Calculated properties

silver(I) chloride(100) slab (space group P42/mnm), d_slab = 14.1 Å by HSE12 => computed band gap 2.9 eV; vs expt.: bulk AgCl (Fm-3m): band gap 3.2 eV (298 K)
BiO6ScSr2 (space group P21/c), substitutional calcium on the scandium site, site fraction 1/4 by DFT-r2SCAN => net magnetic moment of the simulation cell (spin only) 1 μ_B, max. atomic spin moment m_s 0.061 μ_B